Simulation summary

[DFT-r2SCAN] AsLu3Se3 (space group R3m): average volume per atom = 23.9 Å³ per atom
[DFT-PBE] TiVZn6 (space group P4/mmm), +1.5% uniaxial strain along [110]: cell parameter a = 3.908 Å, lattice parameter c = 7.654 Å, mass density = 6.978 g/cm^3, mean nearest-neighbor separation = 2.714 Å, shortest V nearest-neighbour distance = 2.703 Å, maximum first-shell bond length around vanadium = 2.781 Å
[DFT (LDA)] AsClTa (space group P-3m1): electronic density of states near the Fermi level (within about 0.4 eV) = 0.451 states/eV per atom
[DFT-PBE] CoF4Pd (space group Cmmm): heat of formation = -1.40 eV/atom
[r²SCAN+D3(BJ)] ZnCl2, sheet, -2% biaxial strain in its plane: E_vac − E_CBM = 2.70 eV
[DFT-PBE] Cu3MnSb4V (space group P6_3/mmc): maximum site-projected spin moment = 1.860 μB
[PBE+D3(BJ)] Hf2Se6Zr (space group P-31m), at 3 GPa: average volume per atom = 22.6 Å³ per atom
[vdW-DF-C09] Tl2MoO6 (space group P-31m), on the lattice of In2MoO6: calculated E_g (direct) = 1.363 eV
[DFT-PBEsol] CdNiSeTe (space group R3m): electronic density of states near the Fermi level (within about 0.2 eV) = 0.996 states/eV per atom, Fermi velocity averaged over the Fermi surface = 3.760 10⁵ m/s
[PBE+U] B6Fe3Gd4 (space group R-3m): maximum site-projected spin moment = 7.010 μB
[PET-MAD-S 1.6 (machine-learned potential)] As4BTaZn2 (space group I-4): bulk modulus B = 78 GPa
[DFT-r2SCAN] nickel monosilicide (NiSi) (space group Pmmn): lowest zone-center optical phonon frequency (negative if imaginary) = 183.7 cm-1